methyl-terminated OSG (SiCOH) with Me/Si ≈ 0.67 (Si27C18O45H54 cell), reaction Si-CH3 + H2 → Si-H + CH4 of one molecule with one Si-CH3 bond, product configuration for scission of one 1.83 Å bond selected as typical, originally with 3 O and 1 C on the attacked Si and 3 H and 1 Si on the outgoing C, whose other bonds lay at 109°, 111° and 112° to it by r2SCAN+rVV10 (remark: the glass is a bond-switching model) => net Bader charge of the silicon atom under attack 3.14 e, Bader effective charge of the attacking H atom from the molecule -0.67 e